According to scalar-relativistic CCSD(T), an isolated Co⁰–Cd⁰ atom pair (collision: head-on, energy: CM frame, electronic state: lowest found) (remark: not checked against measurements) has a distance of closest approach (at 1 eV) of 2.153 Å, a distance of closest approach (at 3 eV) of 1.916 Å, a distance of closest approach (at 10 eV) of 1.639 Å, a distance of closest approach (at 100 eV) of 1.090 Å and a distance of closest approach (at 300 eV) of 0.838 Å.

At the HSE06 on r2SCAN geometries level, silicon on the gallium sublattice at the Ga-core 30° Shockley partial dislocation in GaAs (#216) (Burgers vector 1/6⟨112⟩, line along ⟨110⟩, glide plane (111), core structure: glide set, with its core atoms paired along the line, one defect per 16.0 Å of line) (remark: not checked against measurements) shows a most stable charge state (at the core, Fermi level at mid-gap) of 1 e and a most stable charge state (in the bulk, Fermi level at mid-gap) of 1 e.

At the a mean-field microkinetic model on r2SCAN+rVV10//rev-vdW-DF2 (worse than guessing on published processes) level, three-step thermal ALD of CoAl with Co(CH2CHCH2)(CO)3, AlI3 and H2 pulses, in that order, on CoAl(110) with mixed Al–Co termination (doses: 10 Pa for 2 s then 100 Pa for 10 s then 100 Pa for 10 s, with 5 s purges) (remark: this model missed its lab check; growth from the precursor alone may be false; the model has no sink for the precursor's carbon, so any that stays limits growth; the slab's lower magnetic state isn't used; unlimited, CVD-like growth from an endless supply of gas, off the film's composition, with solid C favoured) shows a net Al growth per cycle (300 °C) of 0.045 atoms/nm², a net Co growth per cycle (300 °C) of 2.6 atoms/nm², a net Al growth per cycle (400 °C) of 0.24 atoms/nm² and a net Co growth per cycle (400 °C) of 4.5 atoms/nm².

At the HSE06 on r2SCAN geometries level, a Zn atom (bonded to 5 O; 2.52 Å from the defect) at interstitial H (charge -1; as a hydroxyl; nearest metals Zn at 2.5 Å, In at 2.6 Å, In at 2.8 Å, In at 2.9 Å and In at 2.9 Å) in amorphous In-Zn oxide (In:Zn = 5:1) (remark: such values missed their lab check; a learned potential made the glass; it may ionize in a larger cell; metals trap two of the electrons, and in HSE06 such forms are almost never as stable as charge +1; includes a lasting rearrangement of the glass; the sign means little, as η is near 1) shows a quadrupole coupling C_Q of ⁶⁷Zn of -13.1 MHz.

At the harmonic transition-state theory on optB88-vdW//rev-vdW-DF2 level, splitting of Rh(PF3)3* into co-products Rh(PF3)2* and PF3* on the (111) face of rhodium (remark: the same calculation in rev-vdW-DF2 missed its lab check on barriers; the path may not begin at the reactant's pose; no saddle, as the path falls straight to the products) shows a log10 of the backward rate constant in s⁻¹ (300 °C, per site at unit coverages) of 10.8.

According to DFT-LDA, Sc-doped tetragonal (P42/nmc) Hf0.5Zr0.5O2 with Sc on 6.25% of cation sites and compensating vacancies on 1.56% of O sites (epitaxially strained to the (001) plane of the polar phase at -1% biaxial strain, in its own lowest-energy orientation, single Hf15Zr15Sc2O63 SQS) (remark: the same calculation in r2SCAN+rVV10 missed its lab check) has a mean static permittivity (at fixed strain) of 42.2, a static permittivity normal to the film (at fixed strain, with its fourfold axis in the film's plane) of 54.9, a lowest principal static permittivity (at fixed strain) of 20.2, a middle principal static permittivity (at fixed strain) of 48.3 and a highest principal static permittivity (at fixed strain) of 58.0.

According to r2SCAN+rVV10, potassium adatom on free-standing single-layer 1T-PtSe2 (remark: depends on the cell's size; not checked against measurements) has a binding energy of the free neutral atom to the sheet (positive if bound) of 2.14 eV.

At the CCSD(T)//ωB97X-D3(BJ) level, the gas-phase electron-impact dissociative ionization BaH + e⁻ → H⁺ + Ba + 2e⁻ (remark: not checked against measurements) shows a thermochemical threshold energy at 0 K of 15.56 eV.

According to PBE0-D3(BJ)//ωB97X-D3(BJ), the gas-phase dissociative electron attachment e⁻ + Mo(NtBu)2(OH) → Mo(NtBu)(OH)⁻ + NtBu (remark: not checked against measurements) has a thermochemical threshold energy at 0 K of 3.66 eV.

At the ωB97M-V/SMD//B3LYP-D4 level, water attack facilitated by H3PO4(aq) on the SiN_x model cluster Si(NH2)2(OH)-NH2 with rupture of the Si–N bond (1 M etchant, 3 more waters treated explicitly, associative channel) (remark: this method missed its lab check; in ωB97M-V/SMD it lies below a neighboring minimum, so is no barrier from that side) shows a Gibbs energy of the second transition state relative to the separated reactants (2 H transfers, 25 °C) of -12.2 kJ/mol.

According to r2SCAN+rVV10, polar o-ZrO2 with 6.25% of the cations replaced by Si (epitaxially strained to the (001) plane of the polar phase at -1% biaxial strain, in its own lowest-energy orientation, single Zr30Si2O64 SQS) (remark: not checked against measurements) has a shortest edge of the pseudocubic cell of 4.998 Å, a middle edge of the pseudocubic cell of 5.093 Å and a longest edge of the pseudocubic cell of 5.253 Å.

According to DD-PBE0 on HSE06 geometries, a pair made of iron at an interstitial site and hydrogen at an interstitial site in Si (charge +2, spin 3/2, about Cs symmetry, nucleus: H with 2 Si at 1.59 to 1.60 Å, part of the defect, 3.39 Å from the atom with the most spin) has an isotropic ¹H hyperfine coupling a of -0.01 MHz, an axial ¹H hyperfine coupling b (A∥ = a + 2b) of 1.50 MHz and a net spin on the atom (in its Voronoi cell) of 0.004 electrons.